Task: estimate the PBEsol on r2SCAN+rVV10 geometries result for a shorted capacitor of wurtzite Al0.67Sc0.33N (0001) between Si-ended NiSi2(111) electrodes (8 cation planes thick, ordered alloy with zigzag chains of the rarer cation, fluorite-type NiSi2 strained to fit the film, abrupt single-domain model) (remark: the same calculation in r2SCAN+rVV10 missed its lab check; includes any change in the interface's bonding).
Answer: change in the electron barrier on polarization switching (pointing away from the electrode minus toward it) -0.09 eV

Task: estimate the r2SCAN ΔSCF result for an In atom (neighbours O at 2.09, 2.14, 2.19, 2.19 and 2.64 Å; H at 1.85 Å; nearest metal In at 3.12 Å; 1.85 Å from the defect) at an O vacancy holding one H (charge +1; as H on metal; the missing O was bonded to 3 In; nearest metals In at 1.6 Å, In at 2.2 Å, In at 2.4 Å, In at 3.1 Å and In at 3.8 Å) in amorphous In$_2$O$_3$ (remark: not checked against measurements; a learned potential made the glass; includes a lasting rearrangement of the glass; without the cell's charged background, about 0.2 eV higher per unit of positive charge).
Answer: core-level In 3d binding-energy shift (relative to its element's mean in the defect-free film) 0.23 eV

Q: What does optB88-vdW//r2SCAN+rVV10 give for TiCl4 adsorbed on a full inhibitor layer of aniline (bound by aniline + OH* → C6H6N* + H2O; 2.7 per nm²) on a-TiO$_2$ slab with 4.1 surface OH per nm² (1.46 nm² surface unit cell) (remark: not checked against measurements; one patch of a glass that a learned potential made)?
A: The molecular adsorption energy (negative if bound) is -1.92 eV.

Q: What does DFT-PBEsol give for (Sc, Ta) co-doped SrTiO$_3$ perovskite (1 Sc and 1 Ta on Ti sites per 8 f.u.) (0 K clamped monodomain response, lowest-energy atomic arrangement found, zero-stress geometry in P1, axes a$_{pc}$ ≤ b$_{pc}$ ≤ c$_{pc}$) (remark: the same calculation in r2SCAN+rVV10 missed its lab check; functionals give different space groups; seems to include a switch that may be irreversible; the cell is polar, so this may be a frozen ferroelectric's response; omits the quantum motion that keeps real SrTiO3 non-polar)?
A: The permittivity between fields of ±1 MV/cm (along a) is 179, the polarization induced by 1 MV/cm (along a, in the stiffer sense) is 9.99 μC/cm², the energy density stored at 1 MV/cm (along a, in the stiffer sense) is 4.18 J/cm³, the polarization induced by 1 MV/cm (along a, in the softer sense) is 21.60 μC/cm² and the energy density stored at 1 MV/cm (along a, in the softer sense) is 3.99 J/cm³.

Q: What does ωB97X-D3(BJ) give for the reactant complex of the gas-phase abstraction Ir(acac)(CO)2 + OH → Ir(CH3C(O)CHC(CH2)O)(CO)2 + H2O (doublet; acac: acetylacetonate)?
A: The C-H distance (bond that the reaction breaks) is 1.10 Å, the C-H Mayer bond order (bond that the reaction breaks) is 0.95, the O-H distance (bond that the reaction forms) is 4.20 Å and the O-H Mayer bond order (bond that the reaction forms) is 0.00.

Task: estimate the DD-PBE0 on HSE06 geometries result for a complex of a germanium atom occupying a silicon lattice site and the nitrogen vacancy (Ge$_\text{Si}$–V$_\text{N}$) in β-silicon nitride (charge state -2, total spin 1/2, N site with CN = 3 (avg. N–Si 1.74 Å), point group ≈ Cs).
Answer: net spin on all the Ge atoms 0.34 electrons, net spin on all the N atoms 0.35 electrons and net spin on all the Si atoms 0.31 electrons

Q: What does TASK give for an O vacancy near the interface of amorphous Al2O3 on amorphous InGaZnO4 (5.1 Å into the amorphous Al2O3 from interface 1, at a site bonded to 4 Al) (remark: one site in one model; a nearby site is lower; a lower state of another sort isn't counted; a lower structure may be missing; the same calculation in HSE06 missed its lab check)?
A: The effective correlation energy U (charge +1) is -0.20 eV.

Task: estimate the DFT-PBEsol result for off-center C on Al's site in RuAl (Pm-3m) (remark: not checked against measurements).
Answer: formation energy relative to that of C's most stable site (extreme Ru-rich limit, where a native defect costs no energy) 0.98 eV, formation energy relative to that of C's most stable site (extreme Al-rich limit, where a native defect costs no energy) 2.12 eV and formation energy relative to that of C's most stable site (chemical potentials midway between their two extremes) 1.55 eV

Q: What does DFT-r2SCAN give for Ti at the Σ9 (221)[1-10] symmetric tilt grain boundary in fcc Cu (substituting for Cu, 5.21 solute atoms per nm²) (remark: the solute changed the boundary's structure)?
A: The shortest Ti-Ti distance is 2.53 Å, the shortest Ti-Cu distance is 2.70 Å, the Bader charge of the Ti solute is 1.12 e and the expansion normal to the boundary, relative to the clean one is 0.18 Å.

Q: What does optB88-vdW//rev-vdW-DF2 give for the elementary step CH$_3$C(CH$_2$)CH$_3$* → CH$_3$C(CH$_2$)CH$_2$* + H* at the Al/Sc-terminated (111) surface of Al$_3$Sc (remark: the same calculation in rev-vdW-DF2 missed its lab check)?
A: The activation barrier from the adsorbed reactant is 0.58 eV and the energy of the transition state relative to the gas-phase reactant is -0.11 eV.

Task: estimate the DFT-HSE06 result for a ruthenium atom occupying an aluminum lattice site (Ru$_\text{Al}$) in GaAl$_7$N$_8$ (Cm) (ordered alloy, Wyckoff position 4b, coordinated by 4 N at an average distance of 1.89 Å).
Answer: highest stable charge 2 e and lowest stable charge -2 e

Task: estimate the RPBE//rev-vdW-DF2 result for CsCl-type ruthenium monosilicide (Pm-3m).
Answer: formation energy -0.6 eV per atom
Experiment gives RuSi (phase not stated) a formation enthalpy of -67 kJ/mol (298 K).

Task: estimate the DFT-HSE06 result for H_ad on free-standing puckered single-layer SnS (remark: not checked against measurements).
Answer: binding energy of the free neutral atom to the sheet (positive if bound) 0.86 eV

Task: estimate the HSE06 ΔSCF on r2SCAN geometries result for an O atom (of a hydroxyl; neighbours Zn at 1.98 Å (which has 4 O), Zn at 2.00 Å (4 O), Zn at 2.09 Å (4 O); H at 1.022 Å; 1.02 Å from the defect) at interstitial H (charge +1; as a hydroxyl; nearest metals Zn at 2.3 Å, Zn at 2.3 Å, Zn at 2.7 Å, Zn at 2.7 Å and Ga at 2.8 Å) in amorphous 2:1:3 indium-gallium-zinc oxide (remark: a learned potential made the glass; without the cell's charged background, about 0.2 eV higher per unit of positive charge).
Answer: core-level O 1s binding-energy shift (relative to its element's mean in the defect-free film) 0.92 eV

Task: estimate the r2SCAN+rVV10 result for the reaction Si-C + NH3 → Si-NH2 + H-C of one molecule with one Si-C bond in hydrogenated amorphous silicon carbonitride (SiCN:H) with 21% H (modelled as Si46N32C26H28) (at one 1.9 Å bond picked as typical, with the attacked Si bonded to 2 N and 2 C, and the leaving C to 2 H and 2 Si at angles of 107°, 110° and 112° to the bond) (remark: barely checked against measurements; the glass is a bond-switching model; other bonds change too; this glass's gap and easiest reactions may be those of defects; probably about 0.2 eV too low, to judge by coupled cluster on molecules; the highest of 2 saddles; includes the molecule's move from another atom, where it may react more easily; a higher saddle may lie on the way).
Answer: activation barrier (from the molecule's lowest state beside the bond) 0.76 eV

Task: estimate the r2SCAN+rVV10 result for the reaction HfCp(NMe2)3 → C11H22HfN3* + H* (by C-H scission; HfCp(NMe2)3 = (cyclopentadienyl)tris(dimethylamido)hafnium) at a full inhibitor layer of pyrrole (bound by pyrrole → C4H4N* + ½ H2; 4.7 per nm²), less one molecule per cell, on bare W(110) (1.48 nm² cell).
Answer: reacting C-H distance at the transition state 1.83 Å, reacting H-W distance at the transition state 2.12 Å and reacting C-W distance at the transition state 3.01 Å

Task: estimate the r2SCAN + transition-state theory result for interstitial hydrogen in amorphous gallium zinc oxide (Ga:Zn = 1:5) (number of atoms: 150, sample index: 5) (remark: a learned potential made the glass; the activation energy is too high, to judge by measurements).
Answer: activation energy of the defect's diffusivity (charge +1, 100 to 400 °C) 1.23 eV and log10 of the diffusivity's Arrhenius prefactor in cm²/s (charge +1, 100 to 400 °C) -0.3

Task: estimate the ωB97M-V/C-PCM//B3LYP-D4 with no outer waters result for the reaction [Cu(H$_2$O)$_4$]⁺ + C$_3$H$_6$NO$_3$⁻ ⇌ [Cu(C$_3$H$_6$NO$_3$)(H$_2$O)$_2$] + 2 H$_2$O in aqueous solution (ligand, in any protonation state: L-serinate) (remark: the same calculation in ωB97M-V/SMD missed its lab check; a structure keeps a stray imaginary mode).
Answer: log10 of the binding constant at 25 °C 10.4

Q: What does ωB97M-V/SMD//B3LYP-D4 with 12 explicit outer waters plus a DLPNO-CCSD(T) correction found without them give for the aqueous equilibrium [Hf(OH)4(H2O)2] + C5H8O2 ⇌ [Hf(C5H7O2)(OH)3(H2O)] + 2 H2O (ligand, in any protonation state: acetylacetonate) (remark: not checked against measurements, and ωB97M-V/SMD's mean absolute error on binding constants is 1.8 log units)?
A: The log10 of the equilibrium constant at 25 °C is 6.4.

Q: What does ωB97X-D3(BJ) give for gaseous SnF4(SMe2) (name: (dimethyl sulfide)tetrafluorotin)?
A: The largest F-Sn-S angle is 176 degrees.

Q: What does a collision-limit estimate on ωB97M(2)//PBE0-D3(BJ) give for the gas-phase reaction NbBr2 → NbBr + Br (remark: not checked against measurements)?
A: The log10 of an upper bound on the high-pressure rate constant in s⁻¹ (200 °C) is -32.3, the log10 of an upper bound on the high-pressure rate constant in s⁻¹ (300 °C) is -23.9 and the log10 of an upper bound on the high-pressure rate constant in s⁻¹ (400 °C) is -17.9.

Task: estimate the PBE0-D3(BJ) result for gaseous Ag(tfac) (tfac: trifluoroacetylacetonato).
Answer: dipole moment 4.22 D, HOMO energy -6.84 eV, calculated HOMO-LUMO gap 4.27 eV, zero-point energy 233.7 kJ/mol, standard entropy at 298 K 455 J/(mol K) and harmonic wavenumber of the strongest infrared band 1683 cm-1

Q: What does HSE06 ΔSCF give for a Si atom (bonded to 2 Si at 2.39 to 2.45 Å and 1 Ge at 2.46 Å; 0.0 Å from the defect's centre; 0.1 Å into the Si0.75Ge0.25 from the Si0.75Ge0.25/SiO2 interface at the channel's upper face) at a Si dangling bond (backed by two Si and one Ge) (charge -1; 0.1 Å into the Si0.75Ge0.25 from the Si0.75Ge0.25/SiO2 interface at the channel's upper face) in a stack of HfO$_2$/SiO$_2$ on strained Si$_{0.75}$Ge$_{0.25}$(001) lattice-matched in plane to Si (remark: atoms' shifts narrowly missed their lab check; one small model of the interface; the alloy is an ordered stand-in; the frozen core made Si's shifts 12% too large in test molecules)?
A: The core-level Si 2p binding-energy shift (relative to the same atom without the defect) is -1.41 eV.

Task: estimate the rev-vdW-DF2//r2SCAN+rVV10 result for SiI4 adsorbed on bare Si(100), with buckled dimers (p(2×2)) (coverage 0.85 per nm², reacted: split into SiI2 (on Si) and 2 × I (on Si), 2 I-Si bonds opened) (remark: the same calculation in r2SCAN+rVV10 missed its lab check; other products may be lower).
Answer: reactive adsorption energy from the gas (negative if exothermic) -3.83 eV